Fe3Ir (Fm-3m), neutral Ir vacancy, 32-atom cell | DFT-PBEsol | electronic density of states near the Fermi level (within about 0.4 eV) 0.915 states/eV per atom | spin polarization near E<sub>F</sub> 2.05 % | cell spin magnetic moment 67.51 μ_B | maximum site-projected spin moment 2.756 μ_B
MgZnGa(11-20) slab (No. 187), film 13.0 angstroms in thickness | DFT-HSE06 | electronic density of states near the Fermi level (within about 0.2 eV) 0.321 states/eV per atom
Y4PtAu3 (Pmm2), Zn substituting for Au (site 1 of 3), 1 in 12 | DFT-r2SCAN | electronic density of states near the Fermi level (within about 0.4 eV) 0.664 states/eV per atom
InS (R-3m), sheet, 3 layers | HSE06+D3 | conduction band minimum below the vacuum level 4.4 eV
ZnGa<sub>8</sub>Al<sub>2</sub> (No. 123), neutral vacancy on the gallium sublattice (VGa) (site 2 of 3), periodic cell with 33 atoms | DFT-HSE06 | electronic density of states near the Fermi level (within about 0.4 eV) 0.341 states/eV per atom
Ti3InAl2 (P4/mmm), (101) surface, 8.4 Å film | rev-vdW-DF2 | electronic density of states near the Fermi level (within about 0.2 eV) 1.120 states/eV per atom
MoRu<sub>5</sub> (No. 187), substitutional nickel impurity at the ruthenium site (NiRu) (site 4 of 6), dopant: Ni, 3.33% | DFT-HSE06 | electronic density of states near the Fermi level (within about 0.4 eV) 0.711 states/eV per atom
Ta<sub>3</sub>Ge<sub>2</sub> (No. 127), neutral carbon interstitial (C<sub>i</sub>), germanium-rich, 30 atoms/cell | DFT-PBEsol | formation enthalpy 0.6 eV